{"formula": "Li2LuO6Cl", "sg": "R-3", "case": "at 8 gigapascals", "xc": "r2SCAN meta-GGA", "remark": "doubtful: two programs disagree under PBEsol; without LO-TO splitting", "highest-frequency Γ mode without LO–TO splitting [cm-1]": 760}
{"formula": "LaCuTe2", "sg": "P-421m", "xc": "SCAN0", "volume [Å³ per atom]": 32}
{"formula": "diarsenic pentasulfide", "sg": "Fdd2", "xc": "DFT-LDA", "remark": "without LO-TO splitting", "highest-frequency Γ mode without LO–TO splitting [cm-1]": 502}
{"formula": "LaIrAl5", "sg": "P4/mmm", "xc": "r2SCAN+SOC", "volume [Å³ per atom]": 19}
{"formula": "TiCo2Al2", "sg": "I4/mmm", "xc": "GGA-PBEsol", "lowest zone-center optical phonon frequency (negative if imaginary) [cm-1]": 162.5}
{"formula": "ordered In0.25Ga0.25Al0.5N", "sg": "C2/m", "case": "at 5 gigapascals", "xc": "r2SCAN meta-GGA", "volume [Å³ per atom]": 9}
{"formula": "FeGeN2", "sg": "P63/mmc", "xc": "r2SCAN meta-GGA", "heat of formation [eV/atom]": 0.3}
{"formula": "ordered Zr0.5Ti0.5Te2", "sg": "C2/m", "case": "+2.4% [100] uniaxial strain", "xc": "HSE06+D3(BJ)", "calculated band gap [eV]": 0.0}
{"formula": "AgPd", "sg": "P4/nmm", "case": "(2+2) SL", "xc": "r2SCAN meta-GGA", "ρ(300 K) [μΩ cm]": 4}
{"formula": "TiWIr6", "sg": "P4/mmm", "xc": "PET-OMat-S (machine-learned potential)", "elastic stiffness coefficient c44 [GPa]": 255.6, "Poisson's ratio νH in the Hill approximation": 0.235, "polycrystalline longitudinal elastic wave velocity vl [km/s]": 5.539, "S-wave velocity of the polycrystalline material [km/s]": 3.262, "elastic-constant Debye temperature TD [K]": 440.0}
{"formula": "Sn4CGe3", "sg": "Amm2", "xc": "PET-OMAD-S (machine-learned potential)", "remark": "without LO-TO splitting", "highest-frequency Γ mode without LO–TO splitting [cm-1]": 470}
{"formula": "β-PbO2", "sg": "P42/mnm", "case": "+0.5% biaxial strain in the (110) plane", "xc": "SG4", "total energy per atom referenced to zero strain [meV atom⁻¹]": 0.614, "average in-plane stress (tensile positive) [GPa]": 1.742}
{"formula": "GaAl2NAs2", "sg": "Imm2", "xc": "PET-OMAD-S (machine-learned potential)", "B0 [GPa]": 86}
{"formula": "HfWO4", "sg": "I41md", "xc": "r2SCAN meta-GGA", "heat of formation [eV/atom]": -2.8}
{"formula": "Nb2TiAlC2", "sg": "P63mc", "xc": "r2SCAN meta-GGA", "phonon-limited basal-plane resistivity at 300 K [μΩ cm]": 22.11, "c-axis ρe-ph at 300 K [μΩ cm]": 46.91, "EPC constant λ": 0.284, "electron mean free path at 300 K [nm]": 7.947}
{"formula": "CsKH2I4", "sg": "I422", "case": "at 0.5 GPa", "xc": "HSE06 hybrid DFT", "remark": "without LO-TO splitting", "highest-frequency Γ mode without LO–TO splitting [cm-1]": 699}
{"formula": "Ge2InSbSe5", "sg": "R3m", "xc": "rVV10", "remark": "doubtful: differences from other cells or methods may come from unequal k-meshes, smearings or other settings; without LO-TO splitting", "highest-frequency Γ mode without LO–TO splitting [cm-1]": 206}
{"formula": "LaCuZn2Al", "sg": "Imm2", "xc": "PET-OMat-S (machine-learned potential)", "heat of formation [eV/atom]": -0.4}
{"formula": "HfNbCN", "sg": "I41md", "xc": "PET-MAD-S 1.6 (machine-learned potential)", "remark": "without LO-TO splitting", "highest-frequency Γ mode without LO–TO splitting [cm-1]": 623}
{"formula": "CdGaAlSSe3", "sg": "P1", "case": "ε_biax = -1% in the (001) plane", "xc": "GGA-PBEsol", "volume [Å³ per atom]": 24}
{"formula": "zirconium dialuminide", "sg": "P6/mmm", "case": "-1.5% [1-100] uniaxial strain", "expt.": "unstrained ZrAl2 (P63/mmc): band gap 0 eV (a metal, no gap)", "xc": "HSE06 hybrid DFT", "calculated band gap [eV]": 0.0}
{"formula": "WTa2S5Te", "sg": "P3m1", "xc": "r2SCAN+D3(BJ)", "heat of formation [eV/atom]": -1.0}
{"formula": "CaZrGe2O7", "sg": "C2", "xc": "N12", "remark": "doubtful", "directionally averaged hole effective mass (harmonic mean) [m_e]": 2.336}
{"formula": "Mg3HfTi2Ir3Al3", "sg": "Imm2", "xc": "PET-OMAD-S+D3(BJ) (machine-learned potential)", "heat of formation [eV/atom]": -0.6}
{"formula": "SrPdAuSi2", "sg": "I-4m2", "case": "-1.2% uniaxial strain along [110]", "xc": "LDA (VWN)", "density of states within about 0.2 eV of the Fermi energy [states/eV per atom]": 0.458}
{"formula": "BeHgZn3S5", "sg": "R3m", "xc": "PET-OMat-S+D3(BJ) (machine-learned potential)", "volume [Å³ per atom]": 19}
{"formula": "PbBe3TeSSe2", "sg": "Cm", "xc": "MACE-MPA-0 (machine-learned potential)", "remark": "without LO-TO splitting", "highest-frequency Γ mode without LO–TO splitting [cm-1]": 450}
{"formula": "SrHgSn", "sg": "P63mc", "xc": "r2SCAN meta-GGA", "lowest zone-center optical phonon frequency (negative if imaginary) [cm-1]": 45.58}
{"formula": "ScCo3B", "sg": "Pm-3m", "xc": "r2SCAN meta-GGA", "volume [Å³ per atom]": 11}
{"formula": "ordered Cd0.4Hg0.4Zn0.2Te", "sg": "Imm2", "xc": "HSE06 hybrid DFT", "calculated band gap [eV]": 0.9}
{"formula": "Ba2ZrPbO6", "sg": "Fm-3m", "case": "+1% [111] uniaxial strain", "xc": "WC", "volume [Å³ per atom]": 15}
{"formula": "CaCdO2", "sg": "R-3m", "xc": "r2SCAN meta-GGA", "directionally averaged hole effective mass (harmonic mean) [m_e]": 0.822, "VRH shear modulus G [GPa]": 60.04, "modulus of elasticity (Hill average) [GPa]": 156.2, "elastic stiffness coefficient c11 [GPa]": 223.6, "elastic stiffness coefficient c12 [GPa]": 92.19}